formula; symmetry; case; functional; hole mass (harmonic mean over directions) [m_e]; energy relative to the unstrained cell [meV/atom]; uniaxial stress, positive in tension [GPa]
ordered Hf0.25Ti0.75O2; Immm; -0.75% uniaxial strain along [010]; DFT-PBE; 2.531; 0.747; -2.772
B1 BaSe; -; +3.6% uniaxial strain along [111], other dimensions held; DFT-PBEsol; 0.472; 8.508; 2.141